Calculated properties

splitting of chemisorbed WOF into adsorbed WO and a fluorine adatom on Si-terminated WSi2(112) with the tetragonal structure was studied in rev-vdW-DF2, where its breaking W-F bond distance at the TS equals 2.12 Å, its rigid-slab imaginary frequency at the first-order saddle point, given as a positive number equals 175 cm⁻¹, its net adsorbate charge at the transition state from Bader analysis equals -1.29 e and its E_ZPE(TS) − E_ZPE(IS) equals -0.02 eV.